Simulation summary

With HSEsol, we obtain for the (100) surface of beta-TaNO (P21/c) (9.8 Å film) an ionization potential (IP) of 7.66 eV.